Calculated properties

At the DFT-PBEsol level, sidorenkite (Na3MnCPO7) shows a P–neighbour distance averaged over the 4 closest atoms of 1.561 angstrom.